Q: What does r2SCAN meta-GGA give for TiCuSn [P63mc]?
A: The free-carrier plasma frequency is 1.76 eV, the rms electron group velocity at EF is 2.31 ×10⁵ m/s, the figure of merit ρ0λ is 39.7 ×10⁻¹⁶ Ω m², the lowest plasma frequency ωp is 1.23 eV, the largest principal plasma frequency is 2.50 eV and the best-axis ρλ is 20.8 ×10⁻¹⁶ Ω m².

Q: What does r2SCAN meta-GGA give for Mg2NiCuGa4 [Amm2]?
A: The free-carrier plasma frequency is 5.67 eV, the rms electron group velocity at EF is 8.81 ×10⁵ m/s, the figure of merit ρ0λ is 14.3 ×10⁻¹⁶ Ω m², the lowest plasma frequency ωp is 4.75 eV, the largest principal plasma frequency is 6.87 eV and the best-axis ρλ is 10.3 ×10⁻¹⁶ Ω m².